| crystal | space group | case | functional | remark | result |
|---|---|---|---|---|---|
| TaSn3SSe7 | P3m1 | - | r2SCAN+D3(BJ)-ATM | - | average DOS within approximately ±0.4 eV of the Fermi level 0.210 states/eV per atom |
| C12H12Br4CuN2 | P-1 | fixed C12H12Cl4CuN2 cell | r2SCAN+D3(BJ) | doubtful: a missing or small moment may come from starting with too little spin, or none | average DOS within approximately ±0.4 eV of the Fermi level 0.083 states/eV per atom |
| CuS | P3m1 | - | TM | - | average DOS within approximately ±0.4 eV of the Fermi level 0.802 states/eV per atom |
| Co5Al7 | Amm2 | +4.5% shear strain between [100] and [010] | HSE | doubtful: the cells may be in different spin or electronic states, so their differences needn't come from the stated change | average DOS within approximately ±0.4 eV of the Fermi level 0.282 states/eV per atom; spin polarisation near the Fermi level -19.08 %; largest atomic spin magnetic moment 1.570 Bohr magnetons |